Formula & Space group & Case & Theory & Remark & Result \\
\hline
(110)-oriented HfZrTi$_{2}$N$_{4}$ surface & P4mm & d$_{slab}$ = 8.8 Å & r²SCAN & - & average DOS within approximately ±0.2 eV of the Fermi level 0.437 states/eV per atom \\
YbHg & Pm-3m & - & HSE & doubtful & average DOS within approximately ±0.2 eV of the Fermi level 0.468 states/eV per atom; mean Fermi velocity ⟨v$_{F}$⟩ 8.335 10⁵ m/s \\